Measurements on unstrained ZnS (hexagonal, P63mc) find a density of 4.09 g/cm³. Measurements on unstrained ZnS (wurtzite 10H, P63mc) find a = 3.824, c = 31.2 Å. At the r²SCAN level, 10H-ZnS (space group P63mc) (-0.8% biaxial strain in the (0001) plane) shows an a-axis lattice constant of 3.779 Å, a c of 31.29 Å, a D_calc of 4.180 g cm⁻³, a mean NN distance of 2.323 Å, a minimum distance from S to its nearest neighbors of 2.323 Å and a largest S–ligand distance in the first coordination shell of 2.334 Å.

According to mTASK, ordered HgAl₁.₅Ga₀.₅Se₂ (space group Cm, #8) (remark: doubtful) has an electron effective mass m* of 0.47 m0.

At the LAK level, ZnCu₃MnHf (space group R3m, #160) (remark: not the ground state) shows a magnetic moment of 0.65 μ_B/atom.

According to r²SCAN, GaInBAs₃ (space group Cm, #8) has a m_h* (harmonic average over directions) of 0.107 m0.

At the LDA level, YLiC (space group F-43m, #216) shows an electron effective mass m* of 1.52 m0.

According to PET-OMat-S (machine-learned potential), ordered Sn₀.₂₅Si₀.₇₅ (space group Cm, #8) has an enthalpy of formation of 0.11 eV atom⁻¹.

According to r²SCAN, Cs₂GeF₂Cl₄ (space group I4/mmm, #139) (P = 4 GPa) has a lowest optical phonon frequency at Γ (imaginary shown as negative) of 16.82 cm⁻¹, an average electronic part of the relative permittivity of 2.811, a polarization-averaged long-wavelength refractive index of 1.677 and a signed birefringence (n_ε − n_ω) of -0.070.

According to SevenNet-0 (machine-learned potential), TiWPtAl3 (space group Amm2) has a cell volume per atom of 15.3 Å³ per atom.

At the rVV10 level, 3R-NbS2 (space group R3m) (-0.5% biaxial strain in the (0001) plane) shows a lowest optical phonon frequency at Γ (imaginary shown as negative) of 205.0 cm⁻¹.

At the GGA-PBEsol level, ordered Mg₀.₇₅Zn₀.₂₅O (space group P3m1, #156) shows an enthalpy of formation of -2.39 eV atom⁻¹.

At the r²SCAN level, InPdBa (space group P-6m2, #187) (remark: without LO-TO splitting) shows a highest-frequency Γ mode without LO–TO splitting of 153 cm⁻¹.

According to PET-OMat-S+D3(BJ) (machine-learned potential), ZnNaTeH (space group R-3m, #166) (remark: without LO-TO splitting) has a highest-frequency Γ mode without LO–TO splitting of 1651 cm⁻¹.